DFT results

When trigonal YAlN₂ (yttrium aluminum nitride) [P3m1, no. 156] is calculated with PET-OMat-S (machine-learned potential), the minimum optical phonon frequency ω_min at the Γ point (imaginary modes negative) is 62.70 cm^-1.